Calculated properties

La2GaN3 (C2/c)
functional: DFT (r2SCAN)
calculated minimum direct band gap: 2.20 eV

Zr2CN (P63/mmc)
functional: DFT (PBEsol)
formation energy: -1.4 eV atom⁻¹

LuOSe (C2/m), element: Se
functional: r2SCAN, harmonic
one-dimensional root-mean-square displacement of selenium at 298 K from r2SCAN: 0.081 Å

BaAc2ZnTe5 (I4/mcm)
functional: DFT (r2SCAN)
formation energy: -1.6 eV atom⁻¹

anhydrous calcium sulfate (CaSO4) (I41/amd), temperature: 300
functional: DFT (r2SCAN)
r2SCAN Boltzmann-transport lattice thermal conductivity κl along the best-conducting direction at 300 K: 9.97 W/mK
isotopically pure average lattice thermal conductivity at 300 K (r2SCAN, BTE): 7.18 W/mK
4ph scattering rate Γ_4ph normalised by the total rate for heat-carrying modes at 300 K (BTE with r2SCAN force constants): 14.6 %
MFP below which phonons contribute 50% of κ_lat at 300 K (r²SCAN, BTE): 16.1 nm
κL along a at 300 K (BTE, r2SCAN): 5.66 W/mK
κph(300 K) parallel to b from the Peierls–Boltzmann equation at the r²SCAN level: 5.66 W/mK
measured: CaSO4 (anhydrite, Cmcm): thermal conductivity = 4.76 W/(m K) (polycrystal, 298 K)

BaIn4Se7 (Pmn21), temperature: 300
functional: hybrid DFT (HSE06)
phonon thermal conductivity along c at 300 K from Boltzmann transport calculations with the HSE06 hybrid functional: 0.54 W/mK

Mg3Ta3Nb3O11 (P3m1), temperature: 300
functional: hybrid DFT (HSE06)
phonon thermal conductivity along c at 300 K from Boltzmann transport calculations with the HSE06 hybrid functional: 12.65 W/mK

Ra4Ba4PtHf7O24 (P-3m1)
functional: the Bethe-Salpeter equation (on r2SCAN's bands)
S1 exciton binding energy (BSE): 1.923 eV
energy of the first non-dark singlet exciton relative to the lowest singlet: 1536 meV
singlet–triplet exchange splitting of the lowest exciton: 381.4 meV

Sc3Se4 (Cmmm), (111) surface
functional: DFT (r2SCAN)
work function Φ: 4.0 eV

Hf2OsRh (Fm-3m)
functional: DFT (r2SCAN)
magnetic moment: 0.0 Bohr magnetons per atom

(011) Ti4Nb2GaAlH2 surface (Amm2)
functional: DFT (PBEsol)
surface formation energy: 2.1 J/m^2

Bi2Hg2TaO4F4 (P21/c)
functional: r2SCAN+rVV10, for the best-conducting or the mean polarisation
photon energy at which the imaginary part of the interband dielectric function reaches 1 (highest-conductivity polarization or polarization average): 4.18 eV
energy of the first plasmon for the polarisation of highest conductivity or averaged over polarisations: 2.09 eV

Be2Hf7O16 (Fm-3m)
functional: DFT (r2SCAN)
ρ: 8.92 g/cm³
signed distance to the hull of all other phases (positive above): 491 meV/atom
atomization energy per atom: 7.08 eV atom⁻¹

BaEuF4 (R-3m)
functional: DFT (r2SCAN)
incompressibility: 68 GPa

MnIr2Se4 (P2/m)
functional: DFT (r2SCAN)
ρ: 9.47 g/cm³
signed distance to the hull of all other phases (positive above): 187 meV/atom
atomization energy per atom: 4.29 eV atom⁻¹

NaAg3Sc4S8 (R3m)
functional: DFT (r2SCAN)
incompressibility: 67 GPa